SbVO4 [#88] was studied in r2SCAN, where its hole mass (harmonic mean over directions) equals 0.865 m_e.

Within HSE06, In5ZnPd6 [#12] is found to have a calculated band gap of 0.00 eV.

Within LDA, a neutral Ga interstitial in InGa7P2As6 [Cmm2] (32-atom cell, from the pure elements) (remark: doubtful: it includes the strain energy of another functional's geometry) is found to have a defect formation energy of 2.46 eV.

Within r2SCAN, the RhYMg(10-10) surface [#189] (6.3 Å film) is found to have a density of states within about 0.2 eV of the Fermi level of 0.389 states/eV per atom.